When the (110) surface of Mg3AuZn2 (P4/mmm) (4.7 Å film) is calculated with BEEF-vdW, the work function is 4.10 eV.
When As incorporated on the P sublattice (As_{P}) in triclinic AuPSe₄ (P1̄) (1 in every 6 substituted) is calculated with PBE0, the calculated widest gap near the Fermi level is 2.337 eV and the calculated gap between filled and empty levels is 2.337 eV.
We ran OFR2 on the (112̄0) facet of hexagonal BaNi₂Si (P6₃/mmc) (10.0 Å thick) (remark: doubtful) and found that its density of states within about 0.2 eV of the Fermi level is 0.739 states/eV per atom.
We ran LDA on the (100) facet of tetragonal CrIr₂Rh (I4/mmm) (3.8 Å thick) (remark: doubtful) and found that its magnetic moment is 0.00 μB/atom.
When monoclinic ordered Hf₀.₇₅Ti₀.₂₅Zr₂N (C2/m) is calculated with SevenNet-l3i5 (machine-learned potential), the volume is 17.8 Å³/atom.
When the (100) surface of Ca3Mg2In2 (Immm) (9.3 Å film) is calculated with HSE12s (remark: doubtful: it includes the strain energy of another functional's geometry), the surface energy is 0.61 J/m2.
When Pb incorporated on the Mg sublattice (Pb_{Mg}) in tetragonal MgPt₅P (P4/mmm) (1 in every 4 substituted) is calculated with HSE06, the substitution energy is 1.96 eV.
When the (100) facet of tetragonal Sc₂CoAl₄Ge₂ (I4/mmm) (4.0 Å thick) is calculated with HSE06, the density of states within about 0.2 eV of the Fermi level is 0.511 states/eV per atom.
We ran HSE12s on the (100) facet of tetragonal SrZn₂AlSi (I4mm) (6.4 Å thick) and found that its calculated band gap is 0.00 eV.
We ran LDA on Mo incorporated on the Au sublattice (Mo_{Au}) in fluorite-type AuAl₂ (Mo doping level: 25%) and found that its density of states within about 0.4 eV of the Fermi level is 0.438 states/eV per atom.
We ran PET-OMat-S (machine-learned potential) on monoclinic Nb₄PdPt₃Ge₄ (Pm) and found that its transverse speed of sound in a polycrystal is 2.421 km/s and its elastic Debye temperature is 319.6 K.
We ran HSE06 on a neutral Ni vacancy in Zr2Ni2Sn (P42/mnm) (40-atom cell, from the pure elements) (remark: doubtful: it includes the strain energy of another functional's geometry) and found that its formation energy is 1.50 eV.